Task: estimate the r²SCAN+rVV10 result for a gain peak (mostly the symmetric C-H stretch of CH3 bonded to O) in the infrared difference spectrum (after less before, reacting groups only, field normal to the surface, 20 cm-1 line width) of the step O-H* + O-Hf(OMe)3* → (O)2Hf(OMe)2* + MeOH (earlier: Hf(OMe)4 monomer binds at O-H and loses OMe as MeOH) on a-SiO₂ terminated by OH at an areal density of 4.1 nm⁻² (1.5 nm² surface cell) (remark: not checked against measurements; one small patch, and a learned potential made the glass; the product may have lower forms).
Answer: ΔI_IR gained per cell (equal-height single line) 45 km/mol

Q: What does r²SCAN+rVV10 give for a gain peak (mostly the symmetric C-H stretch of CH3 bonded to O) in the infrared difference spectrum (after less before, reacting groups only, field normal to the surface, 20 cm-1 line width) of the step Si-H* + Hf(OMe)4 → Si-Hf(OMe)3* + MeOH on hydrogen-terminated silicon (100)-(2×1) with one hydrogen atom at each end of every dimer (1.2 nm² surface cell) (remark: not checked against measurements; the product may have lower forms)?
A: The ΔI_IR gained per cell (equal-height single line) is 49 km/mol.